Computed values

Pt2Se3Te [P3m1], neutral Se-on-Pt antisite (site 3 of 4), 36-atom cell | r2SCAN+D3(BJ) | mean radial displacement of the defect's first coordination shell (positive outward) 0.144 Å | greatest distance moved by any host atom 0.226 Å
TiFe3C [No. 221], neutral Ti on the Fe site (Ti_Fe), 35-atom cell | r2SCAN meta-GGA | mean radial displacement of the defect's first coordination shell (positive outward) 0.089 Å | greatest distance moved by any host atom 0.110 Å
MnCrAlO4 [Imma], neutral Mn vacancy, 28-atom cell | r2SCAN meta-GGA | mean radial displacement of the defect's first coordination shell (positive outward) 0.082 Å | greatest distance moved by any host atom 0.101 Å
BaMoO3 [No. 166], neutral Mo vacancy (V_Mo) (site 1 of 2), 30-atom cell | r2SCAN meta-GGA | mean radial displacement of the defect's first coordination shell (positive outward) 0.035 Å | greatest distance moved by any host atom 0.332 Å
SnGe7Se8 [Pm], neutral Ge vacancy (site 1 of 7), 32-atom cell | rVV10 (remark: doubtful: the cells may differ in a second way, such as a distortion that only some of them made, so their differences needn't come from the stated change) | mean radial displacement of the defect's first coordination shell (positive outward) 0.552 Å | greatest distance moved by any host atom 1.228 Å
Hf4CN3 [C2/m], neutral N vacancy (site 1 of 4), 48-atom cell | r2SCAN meta-GGA | mean radial displacement of the defect's first coordination shell (positive outward) 0.038 Å | greatest distance moved by any host atom 0.048 Å
HfNiZn11 [No. 2], neutral Zn vacancy (V_Zn) (next to 2 Ni and 8 Zn), 26-atom cell | r2SCAN meta-GGA | mean radial displacement of the defect's first coordination shell (positive outward) -0.104 Å | greatest distance moved by any host atom 0.187 Å
Ca3Ga4Al2 [No. 12], neutral Al on the Ca site (Al_Ca) (13-fold site), 27-atom cell | r2SCAN meta-GGA | mean radial displacement of the defect's first coordination shell (positive outward) -0.066 Å | greatest distance moved by any host atom 0.707 Å
ScFeAl [No. 38], neutral Fe vacancy (V_Fe) (site 1 of 3), 36-atom cell | r2SCAN meta-GGA | mean radial displacement of the defect's first coordination shell (positive outward) 0.040 Å | greatest distance moved by any host atom 0.064 Å
Ru2Rh9Pt [No. 123], neutral Rh vacancy (V_Rh) (site 4 of 4), 48-atom cell | r2SCAN meta-GGA | mean radial displacement of the defect's first coordination shell (positive outward) -0.033 Å | greatest distance moved by any host atom 0.059 Å
Ag2In3Bi [Fmm2], neutral Bi vacancy, 36-atom cell | r2SCAN meta-GGA | mean radial displacement of the defect's first coordination shell (positive outward) -0.121 Å | greatest distance moved by any host atom 0.301 Å
Mg2Zn4SeTe5 [No. 156], neutral Te vacancy (V_Te) (site 4 of 5), 36-atom cell | r2SCAN meta-GGA | mean radial displacement of the defect's first coordination shell (positive outward) -0.087 Å | greatest distance moved by any host atom 1.136 Å
Sn3Ge3Si8 [No. 160], neutral Ge vacancy (V_Ge) (site 2 of 3), 42-atom cell | r2SCAN meta-GGA (remark: doubtful: a label or description may not fit the structure that was computed) | mean radial displacement of the defect's first coordination shell (positive outward) -0.544 Å
TaWIr6 [No. 123], neutral Ir vacancy (V_Ir) (site 2 of 2), 32-atom cell | r2SCAN meta-GGA | mean radial displacement of the defect's first coordination shell (positive outward) -0.034 Å | greatest distance moved by any host atom 0.119 Å
K2NaCoN6O12 [No. 202], neutral Co on the N site (Co_N), 44-atom cell | HSE06 hybrid DFT | mean radial displacement of the defect's first coordination shell (positive outward) 0.365 Å | greatest distance moved by any host atom 0.368 Å
YScN2 [No. 10], neutral N vacancy (V_N) (site 2 of 4), 24-atom cell | r2SCAN meta-GGA | mean radial displacement of the defect's first coordination shell (positive outward) 0.077 Å | greatest distance moved by any host atom 0.115 Å